Hf3TiP4, (11-20) film, about 7 Å thick, with Sb for the outermost P by vdW-DF3-opt2 -> E_vac − E_F 4.51 eV
InAlBSb3 (Imm2), (0 1 0)-oriented surface, thickness t = 4.2 Å by HISS -> calculated E_g^dir 1.247 eV
Mg2ScZn (P4mm), (1 1 0)-oriented surface, thickness t = 4.4 Å by r2SCAN meta-GGA -> surface energy per unit area 0.95 J m⁻²
PtOF2, sheet by r2SCAN meta-GGA -> calculated largest gap near E_F 1.047 eV, calculated energy separation between the highest filled and lowest empty states 1.047 eV
Rb2GeClBr3 (Immm) by PBEsol+D3(BJ) -> Debye temperature (elastic) 159.2 K
Sr2Ag2In (P4/mbm), (1 0 1)-oriented surface, thickness t = 9.4 Å by HISS -> E_vac − E_F 2.71 eV
2H-MoSe2 (P63/mmc), Ca substituting for Mo, 12.5% Ca by SOGGA11-X -> maximum site-projected spin moment 0.523 μ_B
Mn3Co2 (C2/c) by PET-OMat-S (machine-learned potential) -> arithmetic mean of the Voigt and Reuss shear moduli 122.9 GPa, isotropic Young's modulus in the Voigt–Reuss–Hill (VRH) scheme 286.1 GPa, polycrystalline Poisson's ratio ν (Hill average) 0.164, longitudinal wave velocity of the polycrystalline aggregate 5.854 km s⁻¹, transverse sound velocity v_t of the polycrystalline aggregate 3.711 km s⁻¹, Debye temperature (elastic) 554.5 K